Computed values

Calculations on HgAlGaS4 in P2 (+3% shear strain between [010] and [100]) with MACE-MPA-0 (machine-learned potential) yield an energy relative to the unstrained cell of 2.059 meV/atom and a shear stress of 0.930 GPa.

With GGA-PBE, we obtain for orthorhombic W₂MoSi₆ in C222 (+2.4% uniaxial strain along [100]) an energy relative to the unstrained cell of 8.416 meV/atom and a uniaxial stress, positive in tension of 8.112 GPa.

With WC, we obtain for rhombohedral ZrSiC₂ in R3m (+0.75% uniaxial strain along [0001]) an energy relative to the unstrained cell of 0.645 meV/atom and a uniaxial stress, positive in tension of 2.302 GPa.

Calculations on Ba3HfTi2O9 in P4mm (-1.2% biaxial strain in the (001) plane) with GGA-PBE yield an energy relative to the unstrained cell of 3.080 meV/atom and a mean in-plane stress, positive in tension of -2.862 GPa.

Calculations on Ta2W3 in Fmmm (+1.2% biaxial strain in the (010) plane) with SevenNet-0 (machine-learned potential) yield an energy relative to the unstrained cell of 3.062 meV/atom and a mean in-plane stress, positive in tension of 2.394 GPa.

Calculations on rhombohedral In₆GaTe₆Se in R3m (+1% biaxial strain in the (0001) plane) with GGA-PBEsol (remark: doubtful) yield an energy relative to the unstrained cell of 1.140 meV/atom.

With PET-OMat-S (machine-learned potential), we obtain for monoclinic FeTaO₄ in P2₁/c (+2.4% uniaxial strain along [100], other dimensions held) an energy relative to the unstrained cell of 5.528 meV/atom and a uniaxial stress, positive in tension of 6.354 GPa.

Calculations on tetragonal SrCaTi₂O₆ in I-42m (+3% shear strain between [100] and [001]) with MACE-MPA-0 (machine-learned potential) yield an energy relative to the unstrained cell of 0.472 meV/atom and a shear stress of 2.745 GPa.

Calculations on trigonal Sn₂GeTe₃ in P-3m1 (+1.6% biaxial strain in the (10-10) plane) with GGA-PBEsol yield an energy relative to the unstrained cell of 3.873 meV/atom and a mean in-plane stress, positive in tension of 1.389 GPa.

Calculations on rhombohedral Zn₂SnGeO₆ in R3 (+1.2% biaxial strain in the (0001) plane) with PET-OMat-S (machine-learned potential) yield an energy relative to the unstrained cell of 3.623 meV/atom and a mean in-plane stress, positive in tension of 4.299 GPa.

Calculations on TiVO4 in Pmmm (-1% biaxial strain in the (001) plane) with CHGNet 0.3.0 (machine-learned potential) yield an energy relative to the unstrained cell of 2.674 meV/atom and a mean in-plane stress, positive in tension of -4.216 GPa.

Calculations on monoclinic Sc₇AlN₈ in C2/m (+2.4% uniaxial strain along [100], other dimensions held) with SevenNet-0 (machine-learned potential) yield an energy relative to the unstrained cell of 5.536 meV/atom and a uniaxial stress, positive in tension of 6.389 GPa.